Simulation summary

Calculations on an O atom (bonded to 2 In and 1 Zn; to 3 In and 1 Zn without the defect; 3.45 Å from the defect) at interstitial H (charge -1; as a hydroxyl; nearest metals In at 2.6 Å, Zn at 2.8 Å, In at 2.8 Å, In at 2.9 Å and In at 3.0 Å) in amorphous phase of In-Ga-Zn-O with 3:1:1 cation stoichiometry with HSE06 on r2SCAN geometries (remark: such values missed their lab check; a learned potential made the glass; it may ionize in a larger cell; metals trap two of the electrons, and in HSE06 such forms are almost never as stable as charge +1; includes a lasting rearrangement of the glass) yield a C_Q(¹⁷O) of 2.17 MHz.

Calculations on an O atom (of a hydroxyl; neighbours Ga at 1.89 Å (which has 5 O), Ga at 1.94 Å (4 O); H at 0.984 Å; 0.98 Å from the defect) at an O vacancy holding two H (charge +2; as one H on metal and a hydroxyl; the missing O was bonded to 3 Ga; nearest metals Ga at 2.0 Å, Ga at 2.1 Å, Ga at 2.3 Å, Ga at 2.8 Å and Ga at 3.1 Å) in amorphous In-Ga oxide (In:Ga = 1:2) with LAK on r2SCAN geometries (remark: such values missed their lab check; a learned potential made the glass) yield a C_Q(¹⁷O) of 7.04 MHz and an electric-field-gradient (EFG) asymmetry η of 0.61.

With HSE06 on r2SCAN geometries, we obtain for an O atom (bonded to 2 In and 2 Zn; 3.29 Å from the defect) at interstitial H (charge +1; as a hydroxyl; nearest metals In at 2.5 Å, In at 2.7 Å, In at 2.8 Å, Zn at 2.9 Å and Zn at 3.1 Å) in amorphous phase of In-Ga-Zn-O with 2:1:3 cation stoichiometry (remark: such values missed their lab check; a learned potential made the glass) a C_Q(¹⁷O) of -3.10 MHz.

Calculations on an O atom (bonded to 3 In; to 4 In without the defect; 3.11 Å from the defect) at interstitial H (charge -1; as a hydroxyl; nearest metals In at 2.5 Å, In at 2.6 Å, In at 2.8 Å, In at 2.9 Å and In at 3.3 Å) in non-crystalline In2O3 with DFT (r2SCAN) (remark: such values missed their lab check; a learned potential made the glass; it may ionize in a larger cell; metals trap two of the electrons, and in HSE06 such forms are almost never as stable as charge +1) yield a C_Q(¹⁷O) of 3.25 MHz and an electric-field-gradient (EFG) asymmetry η of 0.77.

With HSE06 on r2SCAN geometries, we obtain for an O atom (bonded to 2 In and 2 Zn; 2.75 Å from the defect) at an O vacancy (charge +2; the missing O was bonded to 2 In and 2 Zn; nearest metals In at 2.2 Å, Zn at 2.3 Å, Zn at 2.5 Å, In at 2.7 Å and Zn at 2.9 Å) in a-InZnO (In:Zn = 1:1) (remark: such values missed their lab check; a learned potential made the glass; includes a lasting rearrangement of the glass) a C_Q(¹⁷O) of 3.53 MHz.

Calculations on an O atom (bonded to 1 Ga and 3 Zn; to 1 Ga and 2 Zn without the defect; 2.70 Å from the defect) at interstitial H (charge -1; as H on metal; nearest metals Zn at 1.7 Å, Zn at 2.0 Å, Zn at 2.4 Å, Zn at 2.5 Å and Zn at 2.9 Å) in a-GaZnO (Ga:Zn = 1:5) with HSE06 on r2SCAN geometries (remark: such values missed their lab check; a learned potential made the glass; usually not the lowest form at this charge) yield a C_Q(¹⁷O) of 3.38 MHz.

Calculations on an O atom (bonded to 3 Ga at 1.83 to 1.89 Å) (the lower in coupling of 2 such) in a-GaZnO (Ga:Zn = 5:1) (defect-free, quenched sample 6) with LAK on r2SCAN geometries (remark: such values missed their lab check; a learned potential made the glass) yield a C_Q(¹⁷O) of 5.36 MHz.

With LAK on r2SCAN geometries, we obtain for an O atom (bonded to 1 Ga and 2 Zn; 2.80 Å from the defect) at interstitial H (charge +1; as a hydroxyl; nearest metals Zn at 2.4 Å, Zn at 2.4 Å, Zn at 2.4 Å, Ga at 2.6 Å and Zn at 2.8 Å) in a-GaZnO (Ga:Zn = 1:2) (remark: such values missed their lab check; a learned potential made the glass; includes a lasting rearrangement of the glass) a C_Q(¹⁷O) of 4.66 MHz.

Calculations on an O atom (bonded to 3 In; 2.80 Å from the defect) at interstitial H (charge -1; as H on metal; nearest metals In at 1.8 Å, In at 2.1 Å, In at 2.8 Å, In at 2.9 Å and In at 3.5 Å) in a-InGaO (In:Ga = 3:1) with HSE06 on r2SCAN geometries (remark: such values missed their lab check; a learned potential made the glass; usually not the lowest form at this charge) yield a C_Q(¹⁷O) of 5.68 MHz.

With LAK on r2SCAN geometries, we obtain for an O atom (bonded to 2 In and 1 Ga at 1.93 to 2.13 Å) in a-InGaO (In:Ga = 1:5) (defect-free, quenched sample 7) (remark: such values missed their lab check; a learned potential made the glass; the sign means little, as η is near 1) a C_Q(¹⁷O) of -4.85 MHz.

With DFT (r2SCAN), we obtain for an O atom (bonded to 3 Ga; 2.86 Å from the defect) (the higher in coupling of 2 such) at interstitial H (charge +1; as a hydroxyl; nearest metals Ga at 2.5 Å, Ga at 2.5 Å, Ga at 2.8 Å, Ga at 2.9 Å and Ga at 3.2 Å) in non-crystalline Ga2O3 (remark: such values missed their lab check; a learned potential made the glass; includes a lasting rearrangement of the glass) a C_Q(¹⁷O) of 6.45 MHz and an electric-field-gradient (EFG) asymmetry η of 0.28.

Calculations on an O atom (bonded to 4 Zn at 1.95 to 2.01 Å) in a-InZnO (In:Zn = 1:5) (defect-free, quenched sample 4) with r2SCAN with semicore states (remark: such values missed their lab check; a learned potential made the glass) yield a C_Q(¹⁷O) of -1.23 MHz.

With DFT (r2SCAN), we obtain for an O atom (bonded to 2 Ga and 1 Zn; 2.33 Å from the defect) at interstitial H (charge -1; as a hydroxyl; nearest metals Ga at 2.4 Å, Ga at 2.6 Å, Zn at 2.7 Å, Ga at 2.8 Å and Ga at 2.8 Å) in a-GaZnO (Ga:Zn = 1:1) (remark: such values missed their lab check; a learned potential made the glass; metals trap two of the electrons) a C_Q(¹⁷O) of 4.34 MHz and an electric-field-gradient (EFG) asymmetry η of 0.43.

With LAK on r2SCAN geometries, we obtain for an O atom (of a hydroxyl; neighbours Ga at 1.91 Å (which has 4 O), In at 2.25 Å (5 O), Zn at 2.45 Å (5 O); H at 0.982 Å; 0.98 Å from the defect) at interstitial H (charge +1; as a hydroxyl; nearest metals Ga at 2.5 Å, In at 2.7 Å, In at 2.9 Å, Zn at 3.1 Å and Ga at 3.1 Å) in amorphous phase of In-Ga-Zn-O with 2:3:1 cation stoichiometry (remark: such values missed their lab check; a learned potential made the glass) a C_Q(¹⁷O) of -5.53 MHz and an electric-field-gradient (EFG) asymmetry η of 0.72.

With LAK on r2SCAN geometries, we obtain for an O atom (bonded to 1 In and 2 Ga at 1.80 to 2.17 Å) in amorphous phase of In-Ga-Zn-O with 3:2:1 cation stoichiometry (defect-free, quenched sample 7) (remark: such values missed their lab check; a learned potential made the glass) a C_Q(¹⁷O) of 4.00 MHz.

With LAK on r2SCAN geometries, we obtain for an O atom (bonded to 3 In and 1 Zn at 2.00 to 2.42 Å) in amorphous phase of In-Ga-Zn-O with 5:1:3 cation stoichiometry (defect-free, quenched sample 6) (remark: such values missed their lab check; a learned potential made the glass) a C_Q(¹⁷O) of 2.53 MHz.

With r2SCAN with semicore states, we obtain for an O atom (bonded to 1 In and 2 Zn at 1.87 to 2.05 Å) in amorphous In-Zn oxide (In:Zn = 2:1) (defect-free, quenched sample 6) (remark: such values missed their lab check; a learned potential made the glass) a C_Q(¹⁷O) of -4.59 MHz.

With LAK on r2SCAN geometries, we obtain for an O atom (bonded to 3 Ga and 1 Zn; 3.09 Å from the defect) at an O vacancy holding one H (charge +1; as H on metal; the missing O was bonded to 2 Ga; nearest metals Ga at 1.8 Å, Ga at 2.4 Å, Zn at 2.7 Å, Ga at 2.9 Å and Zn at 3.0 Å) in amorphous phase of In-Ga-Zn-O with 1:4:1 cation stoichiometry (remark: such values missed their lab check; a learned potential made the glass; the sign means little, as η is near 1) a C_Q(¹⁷O) of 1.09 MHz.

Calculations on an O atom (bonded to 1 In and 2 Ga; 2.94 Å from the defect) at interstitial H (charge +1; as a hydroxyl; nearest metals In at 2.5 Å, Ga at 2.6 Å, In at 2.6 Å, Ga at 2.8 Å and In at 2.8 Å) in a-InGaO (In:Ga = 2:1) with DFT (r2SCAN) (remark: such values missed their lab check; a learned potential made the glass) yield a C_Q(¹⁷O) of 6.46 MHz and an electric-field-gradient (EFG) asymmetry η of 0.16.

Calculations on an O atom (of a hydroxyl; neighbours Ga at 1.84 Å (which has 4 O), Zn at 2.02 Å (5 O); H at 0.983 Å; 0.98 Å from the defect) at interstitial H (charge +1; as a hydroxyl; nearest metals Ga at 2.4 Å, Zn at 2.5 Å, In at 2.9 Å, Zn at 3.0 Å and Ga at 3.3 Å) in a-InGaZnO4 model prepared by cooling at 3 K/ps with HSE06 on r2SCAN geometries (remark: such values missed their lab check; a learned potential made the glass) yield a C_Q(¹⁷O) of 7.55 MHz and an electric-field-gradient (EFG) asymmetry η of 0.58.

With HSE06 on r2SCAN geometries, we obtain for an O atom (bonded to 1 In, 1 Ga and 2 Zn; 2.81 Å from the defect) at an O vacancy holding one H (charge +1; as H on metal; the missing O was bonded to 1 Ga and 2 Zn; nearest metals Ga at 1.8 Å, Zn at 2.1 Å, Zn at 2.8 Å, Zn at 3.2 Å and Zn at 3.3 Å) in amorphous phase of In-Ga-Zn-O with 1:1:4 cation stoichiometry (remark: such values missed their lab check; a learned potential made the glass) a C_Q(¹⁷O) of 3.21 MHz.

Calculations on an O atom (bonded to 2 Ga and 1 Zn; 2.94 Å from the defect) at an O vacancy holding two H (charge +2; as one H on metal and a hydroxyl; the missing O was bonded to 2 Ga and 1 Zn; nearest metals Ga at 1.8 Å, Ga at 1.9 Å, Zn at 3.2 Å, Ga at 3.4 Å and Ga at 3.5 Å) in a-GaZnO (Ga:Zn = 2:1) with LAK on r2SCAN geometries (remark: such values missed their lab check; a learned potential made the glass) yield a C_Q(¹⁷O) of 5.14 MHz.

With r2SCAN with semicore states, we obtain for an O atom (bonded to 1 In and 3 Zn at 1.93 to 2.15 Å) in amorphous phase of In-Ga-Zn-O with 5:1:6 cation stoichiometry (defect-free, quenched sample 6) (remark: such values missed their lab check; a learned potential made the glass) a C_Q(¹⁷O) of -1.72 MHz.

With LAK on r2SCAN geometries, we obtain for an O atom (bonded to 2 In and 2 Zn; 3.13 Å from the defect) at interstitial H (charge -1; as a hydroxyl; nearest metals In at 2.6 Å, In at 2.7 Å, In at 2.8 Å, Zn at 3.2 Å and In at 3.2 Å) in amorphous phase of In-Ga-Zn-O with 4:1:1 cation stoichiometry (remark: such values missed their lab check; a learned potential made the glass; it may ionize in a larger cell; metals trap two of the electrons, and in HSE06 such forms are almost never as stable as charge +1) a C_Q(¹⁷O) of -2.23 MHz.

Calculations on an O atom (bonded to 2 Ga and 1 Zn; 3.23 Å from the defect) at an O vacancy (charge +2; the missing O was bonded to 2 Ga and 2 Zn; nearest metals Zn at 2.1 Å, Ga at 2.5 Å, Zn at 2.5 Å, Ga at 3.3 Å and Ga at 3.3 Å) in amorphous phase of In-Ga-Zn-O with 1:3:6 cation stoichiometry with LAK on r2SCAN geometries (remark: such values missed their lab check; a learned potential made the glass; includes a lasting rearrangement of the glass) yield a C_Q(¹⁷O) of 5.48 MHz.

Calculations on an O atom (bonded to 3 In and 1 Ga; 2.51 Å from the defect) at interstitial H (charge -1; as H on metal; nearest metals In at 1.7 Å, In at 2.0 Å, In at 3.1 Å, In at 3.5 Å and Ga at 3.7 Å) in amorphous phase of In-Ga-Zn-O with 10:1:1 cation stoichiometry with DFT (r2SCAN) (remark: such values missed their lab check; a learned potential made the glass; usually not the lowest form at this charge) yield a C_Q(¹⁷O) of 2.37 MHz and an electric-field-gradient (EFG) asymmetry η of 0.08.

Calculations on an O atom (bonded to 3 In at 2.07 to 2.09 Å) in amorphous phase of In-Ga-Zn-O with 2:1:2 cation stoichiometry (defect-free, quenched sample 5) with LAK on r2SCAN geometries (remark: such values missed their lab check; a learned potential made the glass) yield a C_Q(¹⁷O) of 3.06 MHz.

With HSE06 on r2SCAN geometries, we obtain for an O atom (bonded to 4 In; 3.87 Å from the defect) at interstitial H (charge +1; as a hydroxyl; nearest metals In at 2.7 Å, Zn at 2.7 Å, In at 2.8 Å, In at 2.9 Å and In at 3.2 Å) in amorphous In-Zn oxide (In:Zn = 5:1) (remark: such values missed their lab check; a learned potential made the glass; includes a lasting rearrangement of the glass) a C_Q(¹⁷O) of 2.03 MHz.

With LAK on r2SCAN geometries, we obtain for an O atom (bonded to 2 In and 2 Ga; 2.87 Å from the defect) at an O vacancy with one H 2.6 Å away (charge -1; as H on metal; the missing O was bonded to 2 In and 1 Ga; the metals nearest to the vacant site are Ga at 1.6 Å, In at 1.9 Å, In at 2.0 Å, Ga at 3.6 Å and In at 3.7 Å) in amorphous In-Ga oxide (In:Ga = 1:1) (remark: such values missed their lab check; a learned potential made the glass; metals trap two of the electrons, and in HSE06 such forms are almost never as stable as charge +1) a C_Q(¹⁷O) of 3.32 MHz.